{"formula": "initially unpassivated TiN(100) with oxygen adsorbed to an areal density of 11.2 atoms/nm²", "case": "0.71 nm² surface cell", "xc": "r2SCAN+rVV10", "remark": "a rebuilt layer, which a real surface needn't reach; the slab may be too thin", "mean net atomic charge (Bader) before modification, surface Ti that gains 2 added O neighbors [e]": 1.84, "avg. Bader partial charge, surface Ti carrying 2 added O, after modification [e]": 2.17, "avg. Ti-N back bond length, surface before modification, intact bonds, surface Ti with 2 added O [angstrom]": 2.117, "⟨d(Ti–N)⟩ of the intact back bonds after modification for surface Ti bonded to 2 of the added O atoms [angstrom]": 1.909}